VRe₇ (space group #123) by PET-OMat-S (machine-learned potential) => shear modulus (Hill average) 98.95 GPa, Young's modulus (Hill average) 269.3 GPa, elastic constant C11 486.3 GPa, elastic constant C12 203.0 GPa, elastic constant C13 287.4 GPa, elastic constant C33 372.6 GPa
Ca₈BiAsTe₄Br₂ (space group #21) by PET-OMat-S (machine-learned potential) => shear modulus (Hill average) 21.71 GPa, Young's modulus (Hill average) 53.73 GPa, Poisson's ratio (Hill average) 0.237, longitudinal speed of sound in a polycrystal 3.878 km/s, transverse speed of sound in a polycrystal 2.276 km/s, elastic Debye temperature 237.7 K
ordered MgS₀.₂₅Se₀.₇₅ (space group #25) by DFT (r2SCAN) => shear modulus (Hill average) 18.55 GPa, Young's modulus (Hill average) 49.73 GPa, Poisson's ratio (Hill average) 0.340, longitudinal speed of sound in a polycrystal 5.056 km/s, transverse speed of sound in a polycrystal 2.487 km/s
B₄P₂AsSb (space group #156) by DFT (r2SCAN) => shear modulus (Hill average) 133.3 GPa, Young's modulus (Hill average) 303.9 GPa, elastic constant C11 333.6 GPa, elastic constant C12 52.77 GPa, elastic constant C13 24.66 GPa
Y₄CGa₂ (space group #139) by DFT (PBEsol) => shear modulus (Hill average) 30.20 GPa, Young's modulus (Hill average) 79.33 GPa, elastic constant C11 158.3 GPa, elastic constant C12 10.91 GPa, elastic constant C13 45.14 GPa, elastic constant C33 119.0 GPa
RuCo₃Al₄ (space group #123) by PET-OMat-S (machine-learned potential) => shear modulus (Hill average) 105.6 GPa, Young's modulus (Hill average) 264.5 GPa, elastic constant C11 272.8 GPa, elastic constant C12 126.8 GPa, elastic constant C13 126.4 GPa, elastic constant C33 301.5 GPa
Kr (space group #225) by rVV10 => shear modulus (Hill average) 2.64 GPa, Young's modulus (Hill average) 6.80 GPa, elastic constant C11 7.20 GPa, elastic constant C12 4.30 GPa, elastic constant C44 3.95 GPa
Mg₂CdBN₃ (space group #194) by AM05 => shear modulus (Hill average) 26.53 GPa, Young's modulus (Hill average) 72.84 GPa, elastic constant C11 135.0 GPa, elastic constant C12 97.49 GPa, elastic constant C13 44.48 GPa, elastic constant C33 217.2 GPa
ordered W₀.₂₅Mo₀.₇₅ (space group #10) by EAM (force field) => shear modulus (Hill average) 132.6 GPa, Young's modulus (Hill average) 344.9 GPa, Poisson's ratio (Hill average) 0.301, longitudinal speed of sound in a polycrystal 6.118 km/s, transverse speed of sound in a polycrystal 3.265 km/s, elastic Debye temperature 433.2 K
In4BP5 (space group I-4m2) by MACE-MPA-0 (machine-learned potential) => shear modulus (Hill average) 29.34 GPa, Young's modulus (Hill average) 78.03 GPa, elastic constant C11 124.5 GPa, elastic constant C12 40.91 GPa, elastic constant C13 63.95 GPa, elastic constant C33 102.0 GPa
FeSi2 (space group I4/mmm) by DFT (r2SCAN) (remark: doubtful: the cell is unstable against strain in DFT) => shear modulus (Hill average) 80.74 GPa, Young's modulus (Hill average) 206.4 GPa, Poisson's ratio (Hill average) 0.278, longitudinal speed of sound in a polycrystal 7.120 km/s, transverse speed of sound in a polycrystal 3.948 km/s, elastic Debye temperature 572.4 K; vs measured: FeSi2 (Cmce): Young's modulus 205 GPa, Debye temperature 630 K (0 K, calorimetric, heat capacity)
As₂STe₂ (space group #10) by rev-vdW-DF2 => shear modulus (Hill average) 23.96 GPa, Young's modulus (Hill average) 59.39 GPa, Poisson's ratio (Hill average) 0.239, longitudinal speed of sound in a polycrystal 3.512 km/s, transverse speed of sound in a polycrystal 2.056 km/s, elastic Debye temperature 230.3 K
Ti₄Mg₃ (space group #139) by MACE-MPA-0 (machine-learned potential) => shear modulus (Hill average) 26.50 GPa, Young's modulus (Hill average) 70.52 GPa, elastic constant C11 158.6 GPa, elastic constant C12 5.81 GPa, elastic constant C13 46.77 GPa, elastic constant C33 109.3 GPa
PbSbAsO₆ (space group #149) by MACE-MPA-0 (machine-learned potential) => shear modulus (Hill average) 47.21 GPa, Young's modulus (Hill average) 122.2 GPa, elastic constant C11 224.5 GPa, elastic constant C12 99.40 GPa, elastic constant C13 48.88 GPa, elastic constant C33 117.2 GPa
PtRu2NiGe4 (space group Pm) by PET-OMat-S (machine-learned potential) => shear modulus (Hill average) 59.39 GPa, Young's modulus (Hill average) 157.4 GPa, Poisson's ratio (Hill average) 0.325, longitudinal speed of sound in a polycrystal 4.746 km/s, transverse speed of sound in a polycrystal 2.416 km/s, elastic Debye temperature 325.2 K
C₇H₄Cl₂Se (space group #11) by r²SCAN+D3(BJ) => shear modulus (Hill average) 3.28 GPa, Young's modulus (Hill average) 8.98 GPa, Poisson's ratio (Hill average) 0.369
Nb₆MoOs (space group #47) by MACE-MPA-0 (machine-learned potential) => shear modulus (Hill average) 63.40 GPa, Young's modulus (Hill average) 175.1 GPa, Poisson's ratio (Hill average) 0.381, longitudinal speed of sound in a polycrystal 5.710 km/s, transverse speed of sound in a polycrystal 2.503 km/s, elastic Debye temperature 325.3 K
RbFeO₆I (space group #149) by MACE-MPA-0 (machine-learned potential) => shear modulus (Hill average) 16.29 GPa, Young's modulus (Hill average) 42.59 GPa, elastic constant C11 100.4 GPa, elastic constant C12 44.45 GPa, elastic constant C13 14.33 GPa, elastic constant C33 37.73 GPa
Sn₆In₆P₂N (space group #12) by PET-OMat-S (machine-learned potential) => shear modulus (Hill average) 7.56 GPa, Young's modulus (Hill average) 21.31 GPa, Poisson's ratio (Hill average) 0.408, longitudinal speed of sound in a polycrystal 2.760 km/s, transverse speed of sound in a polycrystal 1.086 km/s, elastic Debye temperature 124.5 K
LaHfSbO₆ (space group #149) by DFT (PBEsol) => shear modulus (Hill average) 55.35 GPa, Young's modulus (Hill average) 146.4 GPa, elastic constant C11 256.3 GPa, elastic constant C12 129.5 GPa, elastic constant C13 96.02 GPa
MnZn₃Te₂Se₂ (space group #35), same cell size and shape as MnNi₃Te₂Se₂ by SevenNet-l3i5 (machine-learned potential) => shear modulus (Hill average) 23.33 GPa, Young's modulus (Hill average) 59.04 GPa, Poisson's ratio (Hill average) 0.265, longitudinal speed of sound in a polycrystal 3.281 km/s, transverse speed of sound in a polycrystal 1.854 km/s, elastic Debye temperature 225.0 K
CaY₂Au₂AgIn₃ (space group #8) by PET-MAD-S 1.6 (machine-learned potential) => shear modulus (Hill average) 29.88 GPa, Young's modulus (Hill average) 78.13 GPa, highest zone-centre vibration of the computed cell 189.0 cm⁻¹, energy relative to the Amm2 order -4.100 meV/atom, Poisson's ratio (Hill average) 0.308, longitudinal speed of sound in a polycrystal 3.557 km/s
Rh₂Ni (space group #164) by PET-OMat-S (machine-learned potential) => shear modulus (Hill average) 120.5 GPa, Young's modulus (Hill average) 306.4 GPa, elastic constant C11 413.6 GPa, elastic constant C12 144.2 GPa, elastic constant C13 125.0 GPa, elastic constant C33 390.4 GPa
Co3Ga2B2 (space group Cmmm) by MACE-MPA-0 (machine-learned potential) => shear modulus (Hill average) 58.09 GPa, Young's modulus (Hill average) 158.2 GPa, Poisson's ratio (Hill average) 0.362, longitudinal speed of sound in a polycrystal 5.758 km/s, transverse speed of sound in a polycrystal 2.679 km/s, elastic Debye temperature 418.3 K
In₅N₃As₂ (space group #5) by DFT (PBEsol) => shear modulus (Hill average) 36.92 GPa, Young's modulus (Hill average) 97.74 GPa, Poisson's ratio (Hill average) 0.324, Vickers hardness (empirical estimate) 5.575 GPa, longitudinal speed of sound in a polycrystal 4.672 km/s, transverse speed of sound in a polycrystal 2.386 km/s
LaMn₂SiN (space group #63) by PET-OMat-S (machine-learned potential) => shear modulus (Hill average) 69.46 GPa, Young's modulus (Hill average) 180.7 GPa, Poisson's ratio (Hill average) 0.300, longitudinal speed of sound in a polycrystal 6.091 km/s, transverse speed of sound in a polycrystal 3.253 km/s, elastic Debye temperature 441.4 K
Zn₂PbAs₃ (space group #8) by MACE-MPA-0 (machine-learned potential) => shear modulus (Hill average) 15.94 GPa, Young's modulus (Hill average) 43.49 GPa, Poisson's ratio (Hill average) 0.364, longitudinal speed of sound in a polycrystal 3.510 km/s, transverse speed of sound in a polycrystal 1.622 km/s, elastic Debye temperature 184.3 K
Ni₅Al₆ (space group #71) by EAM (force field) => shear modulus (Hill average) 60.96 GPa, Young's modulus (Hill average) 161.4 GPa, Poisson's ratio (Hill average) 0.324, longitudinal speed of sound in a polycrystal 6.453 km/s, transverse speed of sound in a polycrystal 3.296 km/s, elastic Debye temperature 476.9 K
ZnZrPd₂ (space group #194), same cell size and shape as MgZrPd₂ by PET-OMAD-S (machine-learned potential) => shear modulus (Hill average) 34.31 GPa, Young's modulus (Hill average) 93.63 GPa, elastic constant C11 164.8 GPa, elastic constant C12 87.86 GPa, elastic constant C13 79.54 GPa, elastic constant C33 218.0 GPa
HgCd3S4 (space group R3m) by PET-OMat-S (machine-learned potential) => shear modulus (Hill average) 17.74 GPa, Young's modulus (Hill average) 47.83 GPa, elastic constant C11 82.15 GPa, elastic constant C12 40.36 GPa, elastic constant C13 35.12 GPa, elastic constant C33 86.38 GPa
LuMn₂B₆ (space group #71) by SevenNet-l3i5 (machine-learned potential) => shear modulus (Hill average) 107.2 GPa, Young's modulus (Hill average) 274.1 GPa, Poisson's ratio (Hill average) 0.279, longitudinal speed of sound in a polycrystal 6.973 km/s, transverse speed of sound in a polycrystal 3.862 km/s, elastic Debye temperature 616.3 K
Cu₆Si (space group #123) by PET-OMat-S (machine-learned potential) => shear modulus (Hill average) 29.49 GPa, Young's modulus (Hill average) 82.23 GPa, elastic constant C11 208.9 GPa, elastic constant C12 47.13 GPa, elastic constant C13 128.8 GPa, elastic constant C33 151.2 GPa